compound	space group	case	functional	remark	result
In₅PAs₂Sb₂	Imm2	sheared by +1.2% between the [100] and [001] axes	DFT (PBEsol)	-	energy difference ΔE with respect to the unstrained lattice 0.431 meV/atom; σ_shear 0.385 GPa
CdHgZn₂Se₄	Cm	[100] axis strained uniaxially by +1%	HSE06 hybrid DFT	without LO-TO splitting	highest Γ-point phonon frequency 205 cm-1
SrCa2NAs	P4/mmm	-	GLLB-SC	-	hole eff. mass (directional harmonic avg.) 0.305 mₑ
KMgCuS₂	P2/c	sheared by +3% between the [001] and [010] axes	DD-RSH-CAM	-	computed E_gap 4.9 eV
Pb₂SrS₃	Immm	keeping the Ba₂SrS₃ lattice	HSE06 hybrid DFT	-	computed E_gap 2.2 eV
Hf₂CdC	R3m	-	DFT-LDA	-	density of states within about 0.2 eV of the Fermi energy 0.589 states/eV per atom; ⟨vF⟩ 3.320 10⁵ m/s
SrCaAu₂P₂	Imm2	-	DFT-LDA	-	ΔE_mix vs. P63/mmc SrAuP and P63/mmc CaAuP 10.47 meV/atom
GdAlO3	R-3c	-	LDA (VWN)	-	magnetic moment per atom 1.4 μ_B/atom